Compound  Method  C-H bond length in the transition state (breaking bond) [Å]  H–O distance in the transition state, forming bond [Å]  Transition-state imaginary-mode wavenumber with immobile slab atoms, sign dropped [cm-1]  net Bader charge of the adsorbate at the transition state [e]  ΔE$_{ZPE}$‡ for the forward reaction [eV]
reaction between adsorbed cyclo[C(C(C)(CH))CHCHC(CH$_2$)CHCH] and adsorbed O that yields adsorbed cyclo[C(C(C)$_2$)CHCHC(CH$_2$)CHCH] and OH on Ru(0001)  rev-vdW-DF2  1.49  1.25  1645  -1.98  -0.15